{"compound": "LiAgZnIn", "space_group": "F-43m", "method": "PET-OMAD-S (machine-learned potential)", "Hill-averaged shear modulus G_H [GPa]": 15.56, "VRH-averaged elastic modulus E [GPa]": 43.21, "elastic stiffness coefficient c11 [GPa]": 66.35, "elastic stiffness coefficient c12 [GPa]": 63.97, "elastic stiffness coefficient c44 [GPa]": 46.29, "Poisson's ratio (Hill)": 0.389}
{"compound": "TiSi3C4", "space_group": "Amm2", "system": "+2.25% strain along [010], no Poisson relaxation", "method": "DD-r2SCANH", "calculated band gap [eV]": 2.30}
{"compound": "NbCd2", "space_group": "P6/mmm", "method": "AM05+SOC", "volume per atom [Å3/atom]": 19.0}
{"compound": "ordered Zr0.5Ti0.5Te2", "space_group": "P2/m", "system": "biaxial ε_∥ = +1.2%, (100) plane", "method": "HSE06+D3(BJ)", "calculated band gap [eV]": 0.00}
{"compound": "LaAu5", "space_group": "F-43m", "method": "PET-MAD-S 1.6 (machine-learned potential)", "remark": "without LO-TO splitting", "ω_max(Γ) [cm⁻¹]": 192}
{"compound": "LaY3In4O12", "space_group": "Pm", "method": "PBEsol", "K_0 [GPa]": 156}
{"compound": "SnSbSe", "space_group": "Pmn21", "method": "PBEsol", "K_0 [GPa]": 44}
{"compound": "Ba2AgAu4Sb3", "space_group": "P-4m2", "method": "optB88-vdW", "remark": "doubtful: it includes the strain energy of another functional's geometry", "heat of formation [eV per atom]": -0.56}
{"compound": "ScTa5", "space_group": "Cmmm", "method": "HSE06", "K_0 [GPa]": 161}
{"compound": "Pb2Si3", "space_group": "C2/m", "system": "in the Sn2Si3 lattice", "method": "LDA", "calculated band gap [eV]": 0.00}
{"compound": "RhPtCu4", "space_group": "P4/mmm", "method": "HISS", "calculated band gap [eV]": 0.00}
{"compound": "K3HF2", "space_group": "P-3m1", "method": "rev-vdW-DF2", "heat of formation [eV per atom]": -1.98}